DFT results

- clean GaAs(001)-c(4×4)β, strained by +3.0% in its plane, neutral Si atom on Ga's site, 1.35 nm² supercell: HSE06-D3(BJ)//r²SCAN+rVV10 (remark: r2SCAN+rVV10 missed its lab check) segregation energy E(atomic layer 3) − E(atomic layer 9) -0.78 eV, energy change on moving the solute from the ninth to the fifth atomic layer (negative if favourable) -0.23 eV, layer-9-to-layer-7 segregation energy, counting atomic layers (negative means favourable) -0.10 eV